DFT (LDA) run on monoclinic GeP, freestanding sheet, 1-layer finished: electron affinity = 4.25 eV
DFT-PBE run on AgCuCl2 (silver copper chloride) (P3m1), (11-20) surface plane, film thickness 5.9 Å finished: electron affinity = 4.04 eV
DFT-HSE06 run on 2H-AlP, (11-20) surface plane, film thickness 5.8 Å finished: electron affinity = 4.26 eV
PBE+D3(BJ) run on KO3Br (R3m), (11-20) surface plane, film thickness 6.0 Å finished: electron affinity = 2.20 eV
DFT (LDA) run on Sn2SeS3 (P-3m1), freestanding sheet, 3L finished: electron affinity = 5.54 eV
DFT-PBEsol run on AgInTe2 (I-42d), (110) surface, 7.0 Å film finished: electron affinity = 4.23 eV
PW91 run on ZnP2O6 (C2/c), (0 0 1) surface plane, film thickness 7.1 Å finished: electron affinity = 4.56 eV
DFT (LDA) run on AgInAsI (R3m), (11-20) surface, 6.5 Å film finished: electron affinity = 4.58 eV
PBE0@PBE run on Pb3S2Se (I4/mmm), (1 1 0) surface plane, film thickness 9.0 Å finished: electron affinity = 3.04 eV
PBE0@PBE run on GaAlWO6 (gallium aluminum tungsten oxide) (P-42_1m), (1 0 0) surface plane, film thickness 6.9 Å finished: electron affinity = 4.78 eV
DFT-PBE run on SnGeTe2 (R3m), (11-20) surface plane, film thickness 10.7 Å finished: electron affinity = 3.89 eV
DFT-PBE run on LuY2Ni3Sb3 (lutetium yttrium nickel antimonide) (P3m1), (11-20) surface plane, film thickness 4.5 Å finished: electron affinity = 3.16 eV
DFT-PBE run on Fe2P-type BaCl2, (10-10) surface plane, film thickness 6.9 Å finished: electron affinity = 2.19 eV
DFT-PBE run on Sc4InN5 (scandium indium nitride) (Immm), (0 1 0) surface plane, film thickness 6.8 Å finished: electron affinity = 3.10 eV
rev-vdW-DF2 run on O1-NiO2 (P-3m1), freestanding sheet, 2L finished: electron affinity = 7.28 eV
DFT-PBE run on TiSiC2 (P6_3mc), (11-20) surface plane, film thickness 6.5 Å finished: electron affinity = 3.57 eV
PBE+D3(BJ) run on KNaSe (potassium sodium selenide) (F-43m), (1 1 0) surface plane, film thickness 5.2 Å finished: electron affinity = 0.97 eV
rev-vdW-DF2 run on MoSeTe (P-3m1), sheet, 1 layer (remark: doubtful) finished: electron affinity = 4.39 eV
DFT-PBE run on roquesite (CuInS2), (1 1 0) surface plane, film thickness 7.9 Å finished: electron affinity = 4.43 eV [observed: CuInS2 (chalcopyrite, I-42d): electron affinity = 4.04 eV]
PBE+D3(BJ) run on Mo2Se3Te (Cm), sheet, 2 layers (remark: doubtful) finished: electron affinity = 3.62 eV
DFT-r2SCAN run on CuPt-ordered GaAlAs2, (11-20) surface plane, film thickness 10.2 Å finished: electron affinity = 4.29 eV
PBE+D3(BJ) run on LiPN2 (I-42d), (110) surface, 6.4 Å film finished: electron affinity = 2.96 eV
HSEsol run on InTe (indium telluride) (I4/mcm), (1 0 1) surface plane, film thickness 8.1 Å finished: electron affinity = 3.96 eV
HSE06@PBE run on ZnO (zinc oxide), thin (10-10)-oriented layer, ~14 Å thick finished: electron affinity = 4.86 eV